{"formula": "SrO-terminated tetragonal SrTiO3(001), initially clean, with 7.4 HF nm⁻² adsorbed", "case": "removal of one surface atom as SrF2(g), 1.21 nm² cell", "xc": "HSE06//r2SCAN+rVV10", "remark": "not checked against measurements; a rebuilt layer, which a real surface needn't reach; an upper bound", "removal energy at the easiest site found, with any ligands taken from the surface [eV]": 3.75}